## MnSe (space group P63/mmc), (10-10) surface, 13.1 Å film
DFT (PBE) results
remark: not the ground state; doubtful: it includes the strain energy of another functional's geometry
surface energy per unit area: 0.4 J m-2

## Cs4Sn3PbBr12 (space group Im-3m, No. 229)
PET-OMat-S+D3(BJ) (machine-learned potential) results
remark: doubtful: the cell and its end members may not have kept one structure
ΔH_mix relative to CsPbBr3 (Pm-3m) and CsSnBr3 (Pm-3m): 0.916 meV atom⁻¹